1. V_O–S complex near the a-HfO$_2$/a-SiO$_2$ interface, 0.3 Å into the amorphous HfO2 from interface 1: TASK (remark: one site in one model; a metastable level in HSE06; the glass itself may hold the carrier; the same calculation in HSE06 missed its lab check) transition level above valence band of amorphous HfO2 (+1/0) 0.13 eV
2. interstitial O near the interface of amorphous HfO2 on amorphous Al2O3, 0.9 Å into the amorphous Al2O3 from interface 2, bonded to 2 O at charge +2, bonded to 2 Al + 2 Hf at charge -2: HSE06 (remark: one site in one model; a metastable level; includes a wider rearrangement of the stack; the defect moves or rebonds away from this site; not converged with the cell's size; this method missed its lab check) transition level above valence band of amorphous HfO2 (0/-1) 1.92 eV, transition level below conduction band of amorphous HfO2 (0/-1) 3.64 eV, transition level above valence band of amorphous Al2O3 (0/-1) 1.71 eV, transition level below conduction band of amorphous Al2O3 (0/-1) 3.73 eV, transition level above valence band of amorphous HfO2 (-1/-2) 1.40 eV, transition level below conduction band of amorphous HfO2 (-1/-2) 4.16 eV